## orthorhombic TaVN₂ in Imm2
PET-OMat-S (machine-learned potential) results
formation energy: -1.21 eV per atom

## half-Heusler LuPtBi
PBE results
volume: 24.7 Å³ per atom

## NbPbSi2C2Sn2 in Pm, 2 + 2 superlattice
PBEsol results
volume: 17.5 Å³ per atom

## monoclinic Ta₂ZrNbSi₃Ge in Pm, 2 + 2 superlattice
MACE-MPA-0 (machine-learned potential) results
volume: 16.8 Å³ per atom

## orthorhombic ordered AlSb₀.₅As₀.₅ in Pmc2₁, 1 + 1 superlattice
PET-OMat-S (machine-learned potential) results
shear modulus (Hill average): 32.14 GPa
Young's modulus (Hill average): 81.43 GPa
Poisson's ratio (Hill average): 0.267
Vickers hardness (empirical estimate): 4.853 GPa
longitudinal speed of sound in a polycrystal: 5.093 km/s
transverse speed of sound in a polycrystal: 2.872 km/s

## trigonal ordered ZnS₀.₅Te₀.₅ in P3m1
PBE results
density: 4.904 g/cm³
mean distance to the nearest neighbour: 2.440 Å
lattice constant a: 4.104 Å
lattice constant c: 6.743 Å
mean distance from S to its 4 nearest neighbours: 2.435 Å

## tetragonal Ba₂F₂BrCl in P4mm, 1 + 1 superlattice
PBE+SOC results
remark: doubtful
hole mass (harmonic mean over directions): 1.387 m_e

## cubic Nb₃Hg in Pm3̄n
PBEsol results
volume: 17.9 Å³ per atom

## MoWSe2Te2 in P-6m2, 1 + 1 superlattice
PBE+D3(BJ) results
computed band gap: 0.54 eV

## CsSnBrI2 perovskite in P4/mmm
PET-OMAD-S (machine-learned potential) results
bulk modulus: 18 GPa

## tetragonal TiNbCu₂Al₄ in P4̄m2
PET-OMAD-S (machine-learned potential) results
formation energy: -0.22 eV per atom

## alpha-SnS in Pnma
rev-vdW-DF2 results
hole mass (harmonic mean over directions): 0.292 m_e
lab value: hole mass 0.95 m_e (orthorhombic, density-of-states)

## tetragonal PrTaTe in P4/nmm
PBE results
density of states within about 0.4 eV of the Fermi level: 3.134 states/eV per atom
spin polarisation near the Fermi level: 70.13 %
largest spin moment on one atom: 2.056 μB

## trigonal In₂Ga₂P₂BiSb in P3m1, 2 + 2 superlattice
PBEsol results
volume: 27.5 Å³ per atom

## Pt3As in I4/mmm
PBE results
density: 16.85 g/cm³
mean distance to the nearest neighbour: 2.713 Å
lattice constant a: 3.914 Å
lattice constant c: 16.99 Å
mean distance from As to its 12 nearest neighbours: 2.868 Å

## tetragonal CuIr in P4/mmm, 1 + 1 superlattice
WC+SOC results
density of states within about 0.4 eV of the Fermi level: 1.328 states/eV per atom

## ZrTe₂, isolated sheet, two layers, parallel, Te over Zr
PBE results
density of states within about 0.2 eV of the Fermi level: 0.318 states/eV per atom

## monoclinic CoCuAl₂ in P2₁
PBEsol results
volume: 12.3 Å³ per atom

## tetragonal MnFeCo in I4mm
rVV10 results
remark: doubtful: the cells may be in different spin or electronic states, so their differences needn't come from the stated change
volume: 10.8 Å³ per atom

## hexagonal WMoSe₂S₂ in P6̄m2, 2 + 2 superlattice
PBE+D3(BJ) results
volume: 18.5 Å³ per atom

## orthorhombic TaWSi₂C₄ in P222₁, 2 + 2 superlattice
PET-OMAD-S (machine-learned potential) results
formation energy: 0.28 eV per atom

## CaCl₂, isolated sheet, two layers, turned 180°, Cl over Cl
PBE+D3(BJ) results
computed band gap: 5.57 eV

## trigonal TaSnC₂ in P3m1, 4 + 4 superlattice
SevenNet-0 (machine-learned potential) results
volume: 15.2 Å³ per atom

## hexagonal LaYBr₃Cl₃ in P6̄, 1 + 1 superlattice
LDA results
computed band gap: 3.33 eV

## LaThAg4 in P6/mmm, 1 + 1 superlattice
r2SCAN results
density: 9.373 g/cm³
mean distance to the nearest neighbour: 2.969 Å
lattice constant a: 4.856 Å
lattice constant c: 6.962 Å
mean distance from Th to its 14 nearest neighbours: 3.277 Å
mean distance from La to its 14 nearest neighbours: 3.377 Å

## InGaSeS in Pm, 3 + 3 superlattice
HSE06@PBE results
remark: doubtful: the k-points may have missed a band edge, or a crossing of bands
computed band gap: 1.75 eV

## Bi₂S₃, isolated sheet
HSE06@PBE results
computed smallest direct gap: 2.050 eV

## monoclinic Cd₂Pb₂SSeTe₂ in Pm, 1 + 1 superlattice
PBE results
mean distance from Pb to its 6 nearest neighbours: 3.220 Å
mean distance from Cd to its 6 nearest neighbours: 3.271 Å

## CuI, isolated sheet
PBE+D3(BJ) results
computed band gap: 2.08 eV

## tetragonal BaSrTiRuO₆ in P4mm, 1 + 1 superlattice
PBEsol results
remark: doubtful: it includes the strain energy of another functional's geometry
formation energy: -2.56 eV per atom

## tetragonal CoCu in P4/mmm, 1 + 1 superlattice
EAM (force field) results
volume: 11.4 Å³ per atom

## B1 SrSe
PBE results
mean electron effective mass: 0.39 electron masses